Computed values

We ran GAM on the (112̄0) facet of ScZrSnC [P6₃mc, hexagonal] (5.0 Å thick) (remark: doubtful: it includes the strain energy of another functional's geometry) and found that its surface energy per unit area is 1.81 J m⁻².

When the (100) facet of CaMnIrGe₂ [I4̄m2, tetragonal] (4.0 Å thick) is calculated with PET-OMat-S (machine-learned potential), the surface energy per unit area is 1.13 J m⁻².

We ran HSE06 on the (001) facet of AuSnSb [P2₁3, cubic] (6.6 Å thick) (remark: doubtful: it includes the strain energy of another functional's geometry) and found that its surface energy per unit area is 0.47 J m⁻².

When the (010) facet of Hg₃SeTe₂ [Imm2, orthorhombic] (6.8 Å thick) is calculated with Stillinger-Weber (force field), the surface energy per unit area is 0.44 J m⁻².

We ran r²SCAN+SOC on the (110) facet of ZrAgZn₂ [Fm3̄m, cubic] (6.8 Å thick) and found that its surface energy per unit area is 1.47 J m⁻².

When the (100) surface of Cd2HgS2Te [I-4m2] (10.8 Å film) is calculated with LDA (remark: doubtful: it includes the strain energy of another functional's geometry), the surface energy per unit area is 0.36 J m⁻².

We ran SevenNet-l3i5 (machine-learned potential) on the (100) facet of Mn₂FeNi [I4̄m2, tetragonal] (7.0 Å thick) and found that its surface energy per unit area is 2.19 J m⁻².

We ran PET-OMat-S (machine-learned potential) on the (10-10) surface of Ta2Co3Sn [P63/mmc] (12.9 Å film) and found that its surface energy per unit area is 2.48 J m⁻².

When the (001) facet of Ag₅Se₄ [I4/m, tetragonal] (8.6 Å thick) is calculated with BEEF-vdW (remark: doubtful: it includes the strain energy of another functional's geometry), the surface energy per unit area is 0.14 J m⁻².

When the (001) facet of ZrTaO₄ [P2₁/c, monoclinic] (5.3 Å thick) is calculated with LDA (remark: doubtful: it includes the strain energy of another functional's geometry), the surface energy per unit area is 1.53 J m⁻².

When the (100) facet of Ti₂Pt₂Pd [P4/mbm, tetragonal] (3.6 Å thick) is calculated with MACE-MPA-0 (machine-learned potential), the surface energy per unit area is 1.48 J m⁻².

When the (010) surface of BaMnF4 [Cmc21] (7.5 Å film) is calculated with r2SCAN (remark: not the ground state), the surface energy per unit area is 0.36 J m⁻².

When the (001) surface of FeCo2 [C2/m] (4.0 Å film) is calculated with PBEsol, the surface energy per unit area is 2.60 J m⁻².

When the (112̄0) facet of Ti₃VC₂P₂ [P3m1, trigonal] (4.7 Å thick) is calculated with r2SCAN, the surface energy per unit area is 2.47 J m⁻².

We ran HSEsol+SOC on the (010) facet of La₃GaSi [P2₁/m, monoclinic] (9.7 Å thick) (remark: doubtful: it includes the strain energy of another functional's geometry) and found that its surface energy per unit area is 1.01 J m⁻².

We ran GAM on the (101) facet of Hf₄FeSi [P4/mcc, tetragonal] (4.1 Å thick) (remark: doubtful: it includes the strain energy of another functional's geometry) and found that its surface energy per unit area is 2.49 J m⁻².

When the (010) surface of InGaAs2 [Pmc21] (14.4 Å film) is calculated with MACE-MPA-0 (machine-learned potential), the surface energy per unit area is 0.47 J m⁻².

When the (110) surface of CaRhP [I41md] (10.2 Å film) is calculated with PET-MAD-S 1.6 (machine-learned potential), the surface energy per unit area is 1.17 J m⁻².

When the (100) surface of LaCo2Ga5 [Immm] (6.0 Å film) is calculated with SevenNet-l3i5 (machine-learned potential), the surface energy per unit area is 1.08 J m⁻².

We ran WC on the (0001) facet of CuZnAs [P3̄m1, trigonal] (14.4 Å thick) (remark: doubtful: it includes the strain energy of another functional's geometry) and found that its surface energy per unit area is 0.56 J m⁻².

When the (110) facet of CaMgLa₂ [P4/mmm, tetragonal] (8.5 Å thick) is calculated with r2SCAN, the surface energy per unit area is 0.71 J m⁻².

We ran r²SCAN+D4 on the (112̄0) facet of MgCd₂STe₂ [P3m1, trigonal] (11.0 Å thick) and found that its surface energy per unit area is 0.37 J m⁻².

When the (100) facet of Pb₃SnSe₄ [I4/mmm, tetragonal] (12.1 Å thick) is calculated with r2SCAN, the surface energy per unit area is 0.14 J m⁻².

When the (110) facet of D03 Ta₃W (4.6 Å thick) is calculated with HSE06 (remark: doubtful: it includes the strain energy of another functional's geometry), the surface energy per unit area is 2.89 J m⁻².

When the (010) facet of ordered Bi₂S₂.₅Se₀.₅ [C2/m, monoclinic] (8.1 Å thick) is calculated with SCAN (remark: doubtful: it includes the strain energy of another functional's geometry), the surface energy per unit area is 0.27 J m⁻².

When the (010) facet of Mn₃Fe₂Co [Cmm2, orthorhombic] (3.9 Å thick) is calculated with PBEsol (remark: doubtful), the surface energy per unit area is 2.70 J m⁻².

We ran SevenNet-0 (machine-learned potential) on the (112̄0) facet of Ni₂Ag₂In₅Bi [P3m1, trigonal] (4.5 Å thick) and found that its surface energy per unit area is 0.40 J m⁻².

We ran LDA on the (001) facet of PbO [P2₁2₁2₁, orthorhombic] (13.0 Å thick) (remark: doubtful: it includes the strain energy of another functional's geometry) and found that its surface energy per unit area is 0.28 J m⁻².

When the (100) facet of Zr₂PdH₂ [I4/mmm, tetragonal] (9.5 Å thick) is calculated with r2SCAN, the surface energy per unit area is 1.80 J m⁻².

We ran SevenNet-0 (machine-learned potential) on the (001) facet of BaPd₄B [Pnma, orthorhombic] (6.0 Å thick) and found that its surface energy per unit area is 0.69 J m⁻².

We ran PET-OMat-S (machine-learned potential) on the (100) facet of SrRu₂Ge₂ [I4/mmm, tetragonal] (8.6 Å thick) and found that its surface energy per unit area is 1.50 J m⁻².

We ran HISS on the (10-10) surface of HfZr2 [P6/mmm] (17.1 Å film) (remark: doubtful: it includes the strain energy of another functional's geometry) and found that its surface energy per unit area is 2.29 J m⁻².